Computed values

* titanium dioxide (TiO2) [Pbca, no. 61], (411) face: r²SCAN surface energy σ 1.00 J/m² [experiment: TiO2 (rutile, P42/mnm): mean surface energy = 2.2 J/m² (calorimetry)]
* thorium iron boride ThFe2B2 [Fddd, no. 70], (101) face, spin polarisation off: r²SCAN surface energy σ 2.07 J/m²
* OsInGaAl intermetallic [Pmn2_1, no. 31], (110) face: r²SCAN+rVV10 surface energy σ 1.80 J/m²
* LiGeB6 [Cmce], (120) surface: PBEsol surface energy σ 2.49 J/m²